DFT results

single Fe adatom at an A step (with a square microfacet) of Ag(111)
functional: RPBE
energy at the lower step edge relative to the terrace: -0.511 eV

single Ni adatom at an A step (with a square microfacet) of Rh(111)
functional: PBEsol
energy at the lower step edge relative to the terrace: -1.040 eV

a single Au adatom at a B step (with a triangular microfacet) of Re(0001)
functional: r2SCAN+rVV10
energy at the lower step edge relative to the terrace: -0.455 eV

a single Bi adatom at a B step (with a triangular microfacet) of Cu(111)
functional: RPBE
energy at the lower step edge relative to the terrace: -0.526 eV

single Mn adatom at an A step (with a square microfacet) of Ru(0001)
functional: PBEsol
energy at the lower step edge relative to the terrace: -1.006 eV

a single In adatom at a B step (with a triangular microfacet) of Al(111)
functional: PBEsol
energy at the lower step edge relative to the terrace: -0.505 eV

isolated Co adatom at a close-packed step edge of Pt(100)
functional: r2SCAN+rVV10
energy at the lower step edge relative to the terrace: -0.166 eV

single Nb adatom at an A step (with a square microfacet) of Os(0001)
functional: PBEsol
energy at the lower step edge relative to the terrace: -1.489 eV

isolated Ir adatom at an Co-alloyed B-type step edge on Ir(111) (Co in alternate edge sites)
functional: RPBE
remark: the adatom is metastable, as it's lower once it enters or rearranges the surface; the added element's arrangement is assumed
energy at the lower step edge relative to the terrace: -0.770 eV

single Mg adatom at an A step (with a square microfacet) of Ni(111)
functional: RPBE
energy at the lower step edge relative to the terrace: -0.639 eV

isolated Bi atom adsorbed at the B-type ledge of Ti(0001) (triangular microfacet geometry)
functional: RPBE
energy at the lower step edge relative to the terrace: -0.410 eV

single Al adatom at an A step (with a square microfacet) of Pd(111)
functional: PBEsol
remark: the adatom is metastable, as it's lower once it enters or rearranges the surface
energy at the lower step edge relative to the terrace: -1.122 eV

isolated Mn atom adsorbed at the B-type ledge of Mg(0001) (triangular microfacet geometry)
functional: RPBE
energy at the lower step edge relative to the terrace: -0.738 eV

isolated Al adatom at a close-packed step edge of Nb(110)
functional: PBEsol
energy at the lower step edge relative to the terrace: -1.066 eV

isolated Mn adatom at a close-packed step edge of Au(100)
functional: r2SCAN+rVV10
energy at the lower step edge relative to the terrace: -0.260 eV

a single Mo adatom at a B step (with a triangular microfacet) of Zr(0001)
functional: r2SCAN+rVV10
remark: the adatom is metastable, as it's lower once it enters or rearranges the surface; the slab's magnetism may be an artefact
energy at the lower step edge relative to the terrace: -1.339 eV